Simulation summary

zinc-blende SiGe (space group F-43m), interstitial Mn, an ordered alloy, charge +2, spin 5/2, about Td symmetry, nucleus: Si with 4 Ge at 2.40 Å, 4.63 Å from the atom with the most spin, mean of 12 alike by DD-PBE0 on HSE06 geometries (remark: the isotropic part lacks core polarization) → ²⁹Si isotropic hyperfine coupling constant -1.39 MHz, b(²⁹Si) (A∥ = a + 2b) -0.25 MHz
gas-phase reaction of MoCl₄ with GeH₄ giving the oxidative-addition product MoH(GeH₃)Cl₄ by transition-state theory with Eckart tunneling on r2SCAN-D4//ωB97X-D3(BJ) (remark: the same calculation in ωB97M-V missed its lab check on rates; part of the path wasn't followed, so the barrier may be higher; needs a change of spin, so may be far slower; may be far slower at low pressure; a path in another spin may be far faster) → base-10 logarithm of the bimolecular rate constant in cm³ molecule⁻¹ s⁻¹ for the singlet path at 100 °C in the high-pressure limit -30.3, base-10 logarithm of the bimolecular rate constant in cm³ molecule⁻¹ s⁻¹ for the singlet path at 200 °C in the high-pressure limit -26.7, base-10 logarithm of the bimolecular rate constant in cm³ molecule⁻¹ s⁻¹ for the singlet path at 300 °C in the high-pressure limit -24.3, base-10 logarithm of the bimolecular rate constant in cm³ molecule⁻¹ s⁻¹ for the singlet path at 400 °C in the high-pressure limit -22.6
the product complex of the gas-phase protolysis Ru(Me-amd)2(CO)2 + H2O2 → Ru(Me-amd)(OOH)(CO)2 + HMe-amd, singlet; HMe-amd: N,N'-dimethylacetamidine, Me-amd: N,N'-dimethylacetamidinate by PW6B95-D3(BJ)//ωB97X-D3(BJ) (remark: not checked against measurements) → enthalpy at 298 K with respect to the infinitely separated reactants -60.2 kJ mol⁻¹
MgZnO2 (space group Pmc21), In on Mg's site, an ordered alloy by DD-RSH-CAM (remark: a lower state may be missing; a charge may not be stable; a further charge may be stable; this method missed its lab check) → lower limit of the stable charge states -1 e
bilayer WSSe along the AbA BcB → AbA CaC sliding path (bottom layer Se-W-S, top layer S-W-Se, read upward), under a vertical pressure of 2 GPa, sites lettered from the bottom, anions in capitals by optB86b-vdW (remark: the same calculation in r2SCAN+rVV10 missed its lab check; sensitive to the choice of valence shells) → FK-model width of a shear domain boundary 3.13 nm
aqueous-phase conversion of [Cu(NO₃)(H₂O)₅]⁺ to [Cu(NO₃)(OH)(H₂O)₄] with release of H⁺, ligand, in any protonation state: nitrate by ωB97M-V/SMD//B3LYP-D4 with no outer waters and a literature proton hydration energy (remark: this method missed its lab check; the method's mean absolute error on like measurements is 4.1 log units) → acidity constant pK_a at 25 °C 5.4, standard Gibbs free energy change for the reaction at 25 °C 30.9 kJ mol⁻¹
the reaction Zn(C2H5)2* → Zn(C2H5)* + C2H5* on Rh(111) precovered with 15.9 Zn per nm², 1.01 nm² cell by RPBE//rev-vdW-DF2 (remark: the reactant is unbound in this method, so this means little) → activation energy (Ea) relative to the adsorbed reactant state 0.35 eV
hydroxylated monoclinic HfO₂(1̄11) with 2.3 terminal and 2.3 bridging OH/nm², reaction O-H* + O-Sn(NMe2)3* → (O)2Sn(NMe2)2* + HNMe2 (later ligand exchange; following O-H* + Sn(NMe2)4 → O-Sn(NMe2)3* + HNMe2; the grafted Sn is bonded to two O of the surface), 1.31 nm² cell by r2SCAN+rVV10 (remark: not checked against measurements; other bonds change too) → net reaction energy to the desorbed, separated products 1.86 eV, energy required to desorb the gaseous product 1.12 eV
pseudomorphic Si0.5Ge0.5 on Si(001), Ge atom (bonded to 1 Si at 2.41 Å and 2 Ge at 2.45 to 2.52 Å; 2.1 Å from the defect's centre; 6.2 Å into the Si0.5Ge0.5 from the interface) at a Si vacancy (charge -1; spin moment 1 μB; 4.9 Å into the Si0.5Ge0.5 from the interface) in a stack by hybrid DFT (HSE06) (remark: one small model of the interface) → IAO atomic charge of germanium in the electronic ground state -0.15 e
bare Ge(100), with buckled dimers (p(2×2)), C atom (in C4H13N2Si; bonded to 3 H and N; one of 4 alike) of the adsorbed product of the step SiH(NMe2)3 → SiH(NMe2)2* + NMe2*, coverage 0.78 per nm² by HSE06 ΔSCF on r2SCAN+rVV10 geometries (remark: not checked against measurements; the product may have lower forms) → EB(C 1s) − EB(C 1s, C bonded to 3 H and N in gas-phase SiH(NMe2)3) -0.36 eV
(OH + H)/AlN(101̄0) at full coverage (one OH atop each surface Al, one H atop each surface N), band of the C-H stretch of CH3 bonded to N (the 3rd highest in wavenumber of 3 such; one mode per cell) at the reacting site after the step O-H* + Hf(NMe2)4 → O-Hf(NMe2)3* + HNMe2, 0.9 nm² cell by rev-vdW-DF2 (remark: the product may have lower forms) → avg. bond length (stretching bonds) 1.114 Å
the gas-phase protolysis SiH2I2 + (CH3)3CNH2 → SiH2INHC(CH3)3 + HI by CCSD(T)//ωB97X-D3(BJ) → ΔrH(298 K) 7.4 kJ mol⁻¹
one Si atom on freestanding h-BN monolayer with a 4-atom nanopore (one N and its 3 nearest neighbours missing), where it lands by r2SCAN+rVV10 (remark: bonds of the sheet break open) → distance from the centre plane of the sheet 0.00 Å, QTAIM charge of Si 1.85 e, m_Si within the PAW augmentation sphere 0.00 Bohr magnetons, distance from the guest Si to the nearest N atom in the sheet 1.71 Å, largest atomic shift in the 2D host lattice 0.56 Å, net spin magnetisation 0.00 Bohr magnetons
α-alumina (space group R3̄c), Zn–Zr defect pair (Zn(Al)–Zr(Al)), charge -1, spin 1/2, about C1 symmetry, nucleus: O with 3 Al at 1.81 to 1.94 Å and 1 Zr at 2.10 Å, 2.1 Å from the atom with the most spin by hybrid DFT (HSE06) → ¹⁷O isotropic hyperfine coupling constant 0.87 MHz, anisotropic ¹⁷O hyperfine coupling constant b (A∥ = a + 2b) -5.58 MHz, quadrupolar coupling constant χ of oxygen-17 2.26 MHz, asymmetry of the EFG tensor 0.36, Voronoi atomic spin population ρ 0.063 electrons, PAW-sphere p spin population of the atom 0.013 electrons
wurtzite Al₀.₆₇Sc₀.₃₃N(0001) film sandwiched between two Mo(110) electrodes under short-circuit boundary conditions, 8 cation planes thick, ordered alloy with zigzag chains of the rarer cation, bcc Mo strained to fit the film, abrupt single-domain model, with 1/3 H added for each outermost cation at its top interface, at the top electrode by PBEsol on r2SCAN+rVV10 geometries (remark: the same calculation in r2SCAN+rVV10 missed its lab check; includes any change in the interface's bonding) → switching-induced shift of the electron injection barrier (P away from minus toward the electrode) -0.30 eV
ScAl (space group Pm-3m), Cu migration by the vacancy mechanism, on Sc's site, paired with a vacancy of Sc, rich limits set by the pure elements or spontaneous vacancies, ignoring other compounds by PBEsol on r2SCAN geometries (remark: the same calculation in r2SCAN missed its lab check; the whole cell distorts, so it may depend on the cell's size; may not be converged with the cell's size; an upper bound; diffusion in real samples may be far faster) → diffusion activation energy at the equilibrium vacancy concentration under Sc-rich conditions 2.88 eV, diffusion activation energy at the equilibrium vacancy concentration under Al-rich conditions 1.94 eV
indium interstitial in amorphous Ta₄N, relaxed from the largest voids, mean over sites by DFT (r2SCAN) (remark: a learned potential made the glass) → Bader charge of In at the transition state of the easiest hop -0.48 e, Bader atomic volume of In at the saddle point of the lowest-barrier jump 20.9 Å3, In magnetic moment at the saddle point of the easiest hop 0 Bohr magnetons, nearest-neighbour distance of In at the saddle point of the lowest-barrier hop 2.70 Å
HZO (HfZrO₄) (space group Pc), substitutional S on the O site, polar orthorhombic phase, Hf and Zr in alternate (001) planes, charge +1, spin 1/2, on the O site with 2 Hf and 1 Zr at a mean 2.11 Å, about C1 symmetry, nucleus: S with 2 Hf at 2.37 to 2.47 Å, 1 Zr at 2.50 Å and 2 O at 2.60 to 2.65 Å, part of the defect and with the most spin by hybrid DFT (HSE06) (remark: this charge is never the stable one; the isotropic part lacks core polarization) → ³³S HFC tensor principal component (smallest in magnitude) -42.4 MHz, principal component of A(³³S) with the second-largest magnitude -43.2 MHz, largest-magnitude principal component of A(³³S) 166 MHz
a-InGaZnO₄ (6.9 OH/nm²), N atom (in C12H33N4Zr; bonded to 2 C and Zr, and to Ga of the surface) of reacted Zr(NEtMe)4 (turned into C12H33N4Zr (with H from the slab, on Ga and O)), coverage 0.43 per nm² by PBEsol ΔSCF on r2SCAN+rVV10 geometries (remark: its lab check passed, but had no case like this; one small patch, and a learned potential made the glass; the surface is metastable, as it has a lower form; other products may be lower) → N 1s binding energy (referenced to the vacuum level of the adsorbate-free surface, calibrated to one measured line) 403.11 eV
non-crystalline In–Ga–Zn oxide with [In]:[Ga]:[Zn] = 2:1:3, O atom (bonded to 1 In, 1 Ga and 2 Zn; 2.79 Å from the defect) at an O vacancy holding one H (charge +1; as H on metal; the missing O was bonded to 1 In, 1 Ga and 1 Zn; nearest metals Zn at 1.9 Å, In at 2.2 Å, In at 3.0 Å, Zn at 3.1 Å and Zn at 3.1 Å) by LAK on r2SCAN geometries (remark: such values missed their lab check; a learned potential made the glass; includes a lasting rearrangement of the glass) → electric quadrupole coupling constant C_Q of the O-17 nucleus 0.98 MHz
bare 4H-SiC(11-20), etch step CH3F(g) → CH3 (on 1 Si) + F (on 1 Si) (CH3F breaking its C-F bond), 1.07 nm² cell by HSE06-D3(BJ)//r2SCAN+rVV10 (remark: not checked against measurements) → E_product − E_reactants for the same dissociation (reactants separated, product the lowest in energy found and possibly bonded otherwise than written) -4.33 eV
third transition state in the aqueous cleavage of the Si-O bond of SiF3-OTi(OH)3 (a cluster model of a silicate of Ti) by acid hydrolysis with H3O⁺, 3 further explicit waters, etchant at 1 mol/L, associative path; at this point: Si-O breaks by B3LYP-D4/C-PCM → d(Si–O) for the bond to the leaving group 2.435 Å, magnitude of the unstable-mode frequency 75 cm^-1
gaseous CoI(CO), name: carbonyliodocobalt by G0W0@ωB97X-D3(BJ)//ωB97X-D3(BJ) (remark: not checked against measurements) → BE of occupied level 7 (levels counted from the highest, degeneracies grouped) 10.9 eV, BE of occupied level 8 (levels counted from the highest, degeneracies grouped) 11.2 eV, BE of occupied level 9 (levels counted from the highest, degeneracies grouped) 11.3 eV, BE of occupied level 10 (levels counted from the highest, degeneracies grouped) 11.9 eV, BE of occupied level 11 (levels counted from the highest, degeneracies grouped) 16.9 eV, BE of occupied level 12 (levels counted from the highest, degeneracies grouped) 16.9 eV
GeOF(OH)²⁻ ion in water solution, trigonal pyramidal, singlet by ωB97M-V/SMD//B3LYP-D4 with no outer waters → intrinsic atomic orbital (IAO) charge of the Ge atom 0.65 e, fluorine ligand partial charge from intrinsic atomic orbital analysis -0.73 e, IAO-derived charge on the oxo (=O) ligand -1.30 e, IAO partial charge of the OH ligand -0.63 e, maximum hydrogen IAO charge 0.363 e
orthorhombic (Pca2_1) ZrO₂(001) ferroelectric capacitor with Ta-terminated TaC(111) electrodes at zero bias, 8 cation planes thick, rock-salt TaC strained to fit the film, abrupt single-domain model, polarization counted from cubic fluorite by spin-polarized r2SCAN+rVV10 on geometries relaxed without spin (remark: the same calculation in r2SCAN+rVV10 missed its lab check; includes any change in the interface's bonding) → switching-induced shift of the electron injection barrier (P away from minus toward the electrode) -0.80 eV
α-quartz GeO2 (space group P3121), interstitial H, net spin 0 μB at charge +1 and 1 μB at charge 0 by DD-r2SCAN (remark: one charge is never the lowest (negative U); from an extrapolated curve; such values missed their lab check) → Franck–Condon shift dFC in charge state 0, from the geometry of charge state +1 2.19 eV, S (q = 0, from the q = +1 geometry) 85
prereaction complex for gas-phase formation of TiH₃F and HF from TiH₂F₂ and H₂ by protonolysis, singlet by ωB97X-D3(BJ) → H–F distance (bond formed in the reaction) 2.68 Å, MBO(H–F) for the bond formed during the reaction 0.00
SiH₃SiH₂* + SiH₂* formation from SiH₃SiH₂SiH₂* on the (210) plane of HfSi with a terminating Si layer (unit cell edges b < c < a) by r2SCAN+rVV10//rev-vdW-DF2 (remark: not checked against measurements; an adsorbate has partly split) → reaction energy with each species adsorbed separately -0.34 eV
clean GaP(110), etch step *GaCl2 + HCl(g) → *GaCl2-Cl + H (on 1 P), where Cl is shared with Ga (HCl splitting its H-Cl bond; once the site has reacted with 2 HCl), 1.25 nm² cell by HSE06-D3(BJ)//r2SCAN+rVV10 (remark: not checked against measurements) → E_ads of the reactant prior to reaction (more negative = stronger binding) -0.69 eV, reaction energy referenced to the separated reactants -0.92 eV
non-crystalline In–Ga–Zn oxide with [In]:[Ga]:[Zn] = 1:3:6, O atom (of a hydroxyl; neighbours Zn at 2.03 Å (which has 5 O), Zn at 2.19 Å (4 O), In at 2.28 Å (6 O); H at 0.982 Å; 0.98 Å from the defect) at an O vacancy holding two H (charge +2; as one H on metal and a hydroxyl; the missing O was bonded to 2 Ga and 1 Zn; nearest metals Ga at 1.8 Å, Ga at 1.9 Å, Zn at 2.6 Å, Zn at 3.2 Å and Ga at 3.4 Å) by LAK on r2SCAN geometries (remark: such values missed their lab check; a learned potential made the glass) → electric quadrupole coupling constant C_Q of the O-17 nucleus -5.31 MHz, asymmetry ηQ of the quadrupole coupling tensor 0.51
Sc,H-codoped polar orthorhombic ZrO₂ (Pca2₁) with Sc on 3.12% of cation sites and H on 1.56% of anion sites, stress-free, one quasi-random Zr31ScO63H cell, uniform polarization reversal with oxygen crossing the cation planes, through Pbcm by DFT (PBEsol) (remark: the same calculation in r2SCAN+rVV10 missed its lab check; real films switch at far lower fields) → intrinsic Ec from the steepest slope of the path (forward) 14.1 MV/cm, intrinsic coercive field from max. dE/dP along the path, backward switching 14.1 MV/cm
CH₃NC(CH₃)NCH(ads) → CH₂NC(CH₃)NCH(ads) + H(ads) on RuAl(110) with mixed Al/Ru termination by harmonic transition-state theory on rev-vdW-DF2 (remark: this method missed its lab check on barriers) → log10 of the rate constant of the forward reaction in s⁻¹ at 200 °C 6.5, log10 of the rate constant of the forward reaction in s⁻¹ at 300 °C 7.5, log10 of the rate constant of the forward reaction in s⁻¹ at 400 °C 8.3, log10 of the backward rate constant in site⁻¹ s⁻¹ at 300 °C and unit coverages 6.6